Computed values

wurtzite aluminium nitride, gallium–calcium complex (Ga$_\text{Al}$–Ca$_\text{Al}$), charge +1, spin 1, about C1 symmetry, nucleus: N with 2 Al at 1.90 to 1.93 Å, 1 Ga at 1.95 Å and 1 Ca at 2.22 Å, with the most spin | HSE | smallest-magnitude principal value of the ¹⁴N hyperfine tensor -5.77 MHz | nitrogen-14 hyperfine interaction tensor eigenvalue with the middle absolute value -6.05 MHz | largest-magnitude principal component of the nitrogen-14 hyperfine interaction 48.1 MHz | core spin-polarisation contribution to the ¹⁴N Fermi contact term -17.9 MHz
h-BN [P63/mmc], Be on B's site next to Be on B's site, at the measured lattice, charge -1, spin 1/2, about C2 symmetry, nucleus: N with 2 B at 1.41 Å and 1 Be at 1.56 Å, 2.59 Å from the atom with the most spin, mean of 2 alike | HSE | smallest-magnitude principal value of the ¹⁴N hyperfine tensor 3.46 MHz | nitrogen-14 hyperfine interaction tensor eigenvalue with the middle absolute value 3.63 MHz | largest-magnitude principal component of the nitrogen-14 hyperfine interaction 11.5 MHz | core spin-polarisation contribution to the ¹⁴N Fermi contact term -2.41 MHz